Calculated properties

Compound & Symmetry & Case & Method & Remark & Result \\
\hline
amorphous mixed oxide of indium, gallium and zinc in the atomic proportions 5:1:3 & - & O atom (bonded to 2 In and 2 Zn at 1.93 to 2.15 Å), defect-free quenched configuration #5 & HSE06 on r2SCAN geometries & such values missed their lab check; a learned potential made the glass & ¹⁷O NMR quadrupolar coupling parameter C_Q 3.09 MHz \\
HfO$_2$(001) (monoclinic, hydroxylated, bridging OH at 7.6 nm⁻²) & - & Cl atom (bonded to Si; one of 2 alike) of intact adsorbed SiCl4, adsorbate coverage of 0.95 per nm² & r2SCAN on r2SCAN+rVV10 geometries & - & Cl Bader charge (ground state) -0.73 e; q$_{Bader}$(Cl) with the core hole (hole charge included) 0.02 e; number of electrons gained by the adsorbate on core-hole formation from Bader analysis, which overestimates the charge transfer 0.15; full span of initial-state Cl 2p3/2 XPS shifts within the set of like atoms (highest − lowest) 0.20 eV \\
Mo & Im-3m & substitutional-interstitial Mn-C pair (Mn on the Mo site), 108-site supercell, pair separation 3.52 Å, 2 common host neighbors, C coordinated by 6 Mo & PBEsol on rescaled r2SCAN geometries & not checked against measurements; the functionals find different magnetic states; the interaction reaches far, so further shells and periodic images may matter & binding energy E$_b$ (positive values indicate an attractive interaction) 0.067 eV \\
alpha-Al2O3 & R-3c & Mo on Al's site, net spin 2 μB at charge -1 and 1 μB at charge -2 & DFT-r2SCAN & such energies were too low in their lab check & Franck-Condon photoionization energy for electron release from charge -2 1.30 eV; E$_{em}$ for hole capture at q = -2 (vertical, if radiative) 5.85 eV \\
amorphous mixed oxide of indium, gallium and zinc in the atomic proportions 3:2:1 & - & O atom (bonded to 2 In, 1 Ga and 1 Zn; 3.13 Å from the defect) at an O vacancy holding one H (charge +1; as H on metal; the missing O was bonded to 1 In, 2 Ga and 1 Zn; nearest metals Ga at 1.8 Å, In at 2.0 Å, Ga at 2.6 Å, Zn at 3.1 Å and Ga at 3.2 Å) & HSE06 on r2SCAN geometries & such values missed their lab check; a learned potential made the glass & ¹⁷O NMR quadrupolar coupling parameter C_Q 3.92 MHz \\
Ru(0001), with a quarter layer of O in hcp hollows (2×2) & - & P atom (bonded to 3 O and C) of intact adsorbed BuPO3H2, coverage 0.57 per nm² & RPBE ΔSCF on r2SCAN+rVV10 geometries & its lab check passed, but had no case like this & P 2p3/2 BE (vs. E$_F$, one-point calibration to experiment) 133.28 eV \\
gas-phase reaction MoH2Cp2 + Si(OCH3)(OSiH3)3 → MoH(CH3O)Cp2 + SiH(OSiH3)3 & - & second reactant: a molecular model of a methoxy group; surface modeled: silica & ωB97X-D3(BJ) & - & r(Mo–H) of the reacting bond in the first reactant 1.67 Å; first-reactant Mayer bond order for the Mo–H bond that undergoes reaction 0.84; Hirshfeld atomic charge on molybdenum in reactant 1 0.35 e; length of the reacting Si–O bond in the second reactant 1.62 Å; Si-O Mayer BO (reacting bond, reactant 2) 1.24; q(Si) (Hirshfeld, reacting atom of reactant 2) 0.6 e \\
homogeneous gas reaction in which ZrH$_3$Cl and SiH$_4$ swap ligands to yield ZrH$_4$ and SiH$_3$Cl & - & - & collision-limit rate theory on ωB97M-V//ωB97X-D3(BJ) & not checked against measurements; no saddle was found, and the real rate may be far lower & decadic logarithm of an upper limit on the probability that a collision results in reaction at 100 °C in the high-pressure limit -19.0; decadic logarithm of an upper limit on the probability that a collision results in reaction at 200 °C in the high-pressure limit -15.1; decadic logarithm of an upper limit on the probability that a collision results in reaction at 300 °C in the high-pressure limit -12.5; decadic logarithm of an upper limit on the probability that a collision results in reaction at 400 °C in the high-pressure limit -10.6 \\
first-order saddle point on the gas-phase ligand-exchange pathway from ReF$_6$ + Zn(C$_2$H$_5$)$_2$ to Re(C$_2$H$_5$)F$_5$ + Zn(C$_2$H$_5$)F & - & reaction path with spin multiplicity 2 & ωB97X-D3(BJ) & - & breaking Re–F bond length 1.85 Å; Re-F Mayer bond order (breaking bond) 0.98; breaking Zn–C bond length 1.99 Å; Zn-C Mayer bond order (breaking bond) 0.82; Re-C distance (forming bond) 3.09 Å; Re–C Mayer bond order (forming bond) 0.22 \\
Ni(CO)$_4$/SiH$_2$Cl$_2$ thermal ALD process for Ni$_2$Si on Ni-terminated δ-Ni$_2$Si(100) (indexed with b < a < c) & - & doses: 10 Pa for 2 s then 100 Pa for 10 s, with 5 s purges & a mean-field microkinetic model on optB88-vdW//rev-vdW-DF2 (worse than guessing on published processes) & this model missed its lab check; growth from the precursor alone may be false; the model has no sink for the precursor's carbon, so any that stays limits growth; some by-products' volatility is assumed; unlimited, CVD-like growth from an endless supply of gas, off the film's composition, with solid C favoured & net Ni growth per cycle at 200 °C 130000 atoms/nm²; net Si growth per cycle at 200 °C 130000 atoms/nm² \\
pristine GaN(10-10) surface & - & reaction WF6 → WF5* + F* (dissociative adsorption), in-plane supercell area 0.99 nm² & RPBE//r2SCAN+rVV10 & r2SCAN+rVV10 missed its lab check on barriers; a higher saddle may lie on the way; the saddle covers only a later part of the step; the saddle covers only part of the step & barrier for the reverse reaction 0.17 eV \\
SiH2(NHtBu)2 adsorbed on bare rutile TiO2(110) & - & molecular adsorbate, areal density 0.65 nm⁻² & r2SCAN+rVV10 & at best metastable, as a reacted form is lower in r2SCAN+rVV10 & deformation energy of the surface 0.75 eV; adsorbate strain energy (distortion/interaction analysis) 1.21 eV; ΔE$_{int}$ of the deformed adsorbate and slab -3.98 eV; change in nonlocal dispersion energy on adsorption -0.99 eV \\
AsIn & F-43m & fully relaxed (001)[100] shear deformation & DFT-r2SCAN & - & small-strain shear modulus 38 GPa \\
second transition state in the aqueous cleavage of the Si-N bond of Si(OSi(OH)3)(OH)2-NHSiH3 (a cluster model of nitride with silica on it) by water (helped by NH3) & - & 3 further explicit waters, etchant at 1 mol/L, associative path; at this point: H transfer & ωB97M-V/SMD//B3LYP-D4 & - & Si-N WBO (bond to leaving group) 0.52; IAO partial charge of the central Si 1.83 e; q$_{IAO}$(leaving N) -1.07 e \\
aqueous cleavage of the Si-C bond of Si(OH)F2-CH2SiH3 (a cluster model of SiC or SiCO) by water (helped by NH3) & - & associative pathway, 3 additional explicit waters, etchant concentration 1 mol/L & ωB97M-V/SMD//B3LYP-D4 & this method missed its lab check & ΔE‡_elec(gas) contribution to ΔG‡ (25 °C) 158.4 kJ mol⁻¹; solvation contribution to the Gibbs free energy of activation (implicit solvent, 25 °C) -7.8 kJ mol⁻¹; ZPE contribution to ΔG‡ at 25 °C -12.3 kJ mol⁻¹; thermal enthalpy component of the free energy barrier at 25 °C 0.4 kJ mol⁻¹; entropy term (-TΔS) of the free energy barrier at 25 °C -1.9 kJ mol⁻¹ \\
amorphous indium gallium oxide with an atomic In:Ga ratio of 2:1 & - & O atom (bonded to 2 In and 1 Ga; 3.06 Å from the defect) at an O vacancy holding one H (charge +1; as H on metal; the missing O was bonded to 4 In; nearest metals In at 2.2 Å, In at 2.2 Å, In at 2.5 Å, In at 2.6 Å and Ga at 3.6 Å) & HSE06 on r2SCAN geometries & such values missed their lab check; a learned potential made the glass; the sign means little, as η is near 1 & ¹⁷O NMR quadrupolar coupling parameter C_Q 4.17 MHz \\
Al$_2$SiO$_5$/GaN(0001) stack & - & Ga atom (bonded to 1 F at 1.84 Å and 3 N at 1.92 to 1.94 Å; bonded to the added F; 1.0 Å into the GaN from the interface at the Ga face (0001) of GaN) at a Ga dangling bond (backed by three N) with added F (charge 0; 0.2 Å into the GaN from the interface at the Ga face (0001) of GaN) in a stack & PBEsol ΔSCF on HSE06 geometries & atoms' shifts narrowly missed their lab check; one small model of the interface & Ga 2p XPS chemical shift relative to the average binding energy inside defect-free GaN 0.47 eV; initial-state (IS) core-level shift ΔE$_{IS}$ of Ga 2p, with the mean binding energy inside the defect-free GaN taken as zero 0.13 eV; core-hole screening term in the gallium 2p photoemission shift from the mean line inside the GaN before the defect is introduced 0.34 eV \\
the gas-phase protolysis Ta(CH3)3Cl2 + HBr → Ta(CH3)3BrCl + HCl & - & - & ωB97X-D3(BJ) & - & Δ$_r$S(298 K, 1 bar) 5.1 J/(mol K); reaction zero-point energy change ΔE$_{ZPE}$ 0.7 kJ mol⁻¹ \\
4H-CSi & P6$_3$mc & defect pair of antisite C on the Si sublattice and a substitutional Mg impurity at the Si site, 4H polytype, charge -1, spin 1/2, on the quasi-cubic site of Si and the quasi-cubic site of Si, about C1 symmetry, nucleus: Si with 4 C at 1.87 to 1.92 Å, 4.29 Å from the atom with the most spin & r2SCAN on HSE06 geometries & - & atomic spin population (Voronoi partitioning) 0.013 electrons \\
ordered Hf$_{0.5}$Zr$_{0.5}$O$_2$ & Pc & defect pair of a substitutional La impurity at the Zr site and a substitutional Sr impurity at the Hf site, polar orthorhombic phase, Hf and Zr in alternate (001) planes, charge 0, spin 1/2, about C1 symmetry, nucleus: Zr with 7 O at 2.11 to 2.19 Å, 2.14 Å from the atom with the most spin & DD-PBE0 on HSE06 geometries & the defect's images may have set the spin's place; the isotropic part is numerically unsure by about 3 MHz; the isotropic part lacks core polarization & ⁹¹Zr isotropic hyperfine coupling constant 8.40 MHz \\
RhSi & Pnma & substitutional Au impurity at the Si site, Δμ$_i$ ≤ 0 and vacancy E$_f$ ≥ 0 as the only bounds on the rich limits, no limits from other compounds & optB86b-vdW on r2SCAN geometries & not checked against measurements & defect formation energy of dissolved Au, Rh-rich chemical potentials, bulk Au reference 1.58 eV; defect formation energy of dissolved Au, Si-rich chemical potentials, bulk Au reference 3.15 eV \\
Al(CH$_3$CH(CH$_2$)CH$_3$)2(CH$_2$CHCH$_2$)* ⟶ Al(CH$_3$CH(CH$_2$)CH$_3$)2* + CH$_2$CHCH$_2$* at the Al-terminated Ni$_2$Al$_3$(10-11) surface & - & - & rev-vdW-DF2 & this method puts whole depositions too far uphill & surface reaction energy ΔE, each adsorbate in its own cell -0.53 eV \\
α-quartz SiO2(10-10) with 7.6 vicinal silanols per nm², after replacing 2.3 OH per nm² by Cl & - & reaction OH(surface) + 1/2 Cl2(g) → Cl(surface) + 1/2 O2(g) + 1/2 H2(g), 1.31 nm² slab cell & RPBE//r2SCAN+rVV10 & not checked against measurements & mean differential reaction energy over the range from zero to this coverage 1.97 eV \\
amorphous mixed oxide of indium, gallium and zinc in the atomic proportions 1:3:6 & - & 21 Ga atoms, defect-free quenched configuration #5 & DFT-r2SCAN & not checked against measurements; a learned potential made the glass & standard deviation of the initial-state Ga 1s core-level shift across atoms 0.20 eV; most negative Ga 1s core-level binding-energy shift from the average (initial-state approximation) -0.45 eV; highest initial-state Ga 1s binding energy minus the mean for the same atoms 0.42 eV \\
hexagonal La$_2$O$_3$ & - & O self-interstitial, spin state with total moment 1 μB for defect charge -1 and 0 μB for defect charge -2 & DFT-r2SCAN & one charge is never the lowest (negative U); from an extrapolated curve; such values missed their lab check & structural relaxation energy of the q = -1 state from the atomic positions of the q = -2 state 0.94 eV; Huang–Rhys factor S for relaxation in charge state -1 from the geometry of charge state -2 35 \\
the aqueous cleavage of the Ta-O bond of TaO(OH)2-OTaO(OH)2 (a cluster model of Ta2O5) by acid hydrolysis with H3O⁺ & - & 4 further explicit waters, etchant at 1 mol/L, hydrolysis & PBE0-D3(BJ)/SMD//B3LYP-D4 & this method missed its lab check; includes the metal's uptake of water; the metal may hold too few waters; forms with a further bridge, which can be much lower, were left out & reactant-complex free energy at 25 °C, referenced to the free reactants -87.9 kJ mol⁻¹; G(TS) − ΣG(isolated reactants) for Ta–O bond cleavage at 25 °C -29.4 kJ mol⁻¹; Gibbs free energy of the product complex relative to the separated reactants at 25 °C -49.8 kJ mol⁻¹ \\
cubic Sc2O3 & Ia-3 & interstitial Ag & DD-RSH-CAM & a further charge may be stable; a lower state may be missing; this method missed its lab check & maximum stable charge state 3 e \\
amorphous indium gallium oxide with an atomic In:Ga ratio of 1:5 & - & O atom (bonded to 3 Ga at 1.91 to 1.95 Å), defect-free quenched configuration #8 & DFT-r2SCAN & such values missed their lab check; a learned potential made the glass & ¹⁷O NMR quadrupolar coupling parameter C_Q 6.04 MHz; asymmetry η$_Q$ of the quadrupole coupling tensor 0.49 \\
diamond cubic Si & - & defect pair of substitutional Bi and the Si self-interstitial, spin state with total moment 0 μB for defect charge +1 and 1 μB for defect charge 0, metastable form of the defect at charge 0 & HISS & such barriers missed their lab check, and real ones can be far lower & Marcus electron-capture barrier, q = +1 0.08 eV \\
ordered In$_{0.125}$Al$_{0.875}$N & Cm & substitutional Sr impurity at the Al site, chemically ordered alloy, 2a site, 4 N neighbors, mean bond length 1.91 Å & DFT-HSE06 & not checked against measurements & luminescence band width at 300 K for capture of an electron by the defect with charge 0 0.56 eV \\
the aqueous cleavage of the Si-N bond of Si(OSi(OH)3)(OH)2-NHSiH3 (a cluster model of nitride with silica on it) by OH⁻ with N(CH3)4⁺ & - & 3 further explicit waters, etchant at 1 mol/L, its parts already together, associative path & ωB97M-V/SMD//B3LYP-D4 & this method missed its lab check; in ωB97M-V/SMD it lies below a neighboring minimum, so is no barrier from that side & ΔG‡ for Si-N bond cleavage via TS3 measured from the separated reactants at 25 °C -6.1 kJ mol⁻¹ \\
pyridine adsorbed on AlN(0001), with three F for every four top Al atoms & - & molecular adsorbate, areal density 1.00 nm⁻² & rev-vdW-DF2//r2SCAN+rVV10 & not checked against measurements; the slab has an unscreened polarization field; a bond of the surface opens & E$_{ad}$ (negative values indicate attraction to the surface) -2.10 eV \\